{"compound": "gas-phase insertion reaction of SiCl2 with TaCl5 giving Ta(SiCl3)Cl4", "method": "ωB97X-D3(BJ)", "length of the reacting Ta–Cl bond in the first reactant [Å]": 2.27, "MBO(Ta–Cl) for the reacting bond in the first reactant": 1.22, "net charge on the Ta atom in reactant 1 by Hirshfeld partitioning [e]": 0.61}
{"compound": "gas-phase insertion reaction of SiH2 with TaCl5 giving Ta(SiH2Cl)Cl4", "method": "ωB97X-D3(BJ)", "length of the reacting Ta–Cl bond in the first reactant [Å]": 2.27, "MBO(Ta–Cl) for the reacting bond in the first reactant": 1.22, "net charge on the Ta atom in reactant 1 by Hirshfeld partitioning [e]": 0.61}
{"compound": "saddle point for the gas-phase TaCl5 + SiH2Cl2 → Ta(SiHCl2)Cl4 + HCl silylation reaction", "system": "singlet path", "method": "ωB97X-D3(BJ)", "Ta···Cl separation in the bond undergoing cleavage [Å]": 2.70, "Mayer bond order of the breaking Ta–Cl bond": 0.47, "H···Si separation in the bond undergoing cleavage [Å]": 1.97, "Mayer bond order of the breaking H–Si bond": 0.17, "length of the developing tantalum–silicon bond [Å]": 2.75, "MBO(Ta···Si) for the bond being formed": 0.72}
{"compound": "complex of Ta(C2H5)Cl4 with Zn(C2H5)Cl formed when TaCl5 and Zn(C2H5)2 exchange ligands in the gas phase", "system": "singlet", "method": "ωB97X-D3(BJ)", "d(Ta–Cl) for the bond broken by the reaction [Å]": 2.49, "Mayer bond order of the Ta–Cl bond broken in the reaction": 0.69, "d(Zn–C) for the bond broken by the reaction [Å]": 4.44, "Mayer bond order of the Zn–C bond broken in the reaction": 0.00, "Ta–C distance (bond formed in the reaction) [Å]": 2.13, "Mayer bond order of the Ta–C bond formed in the reaction": 1.10}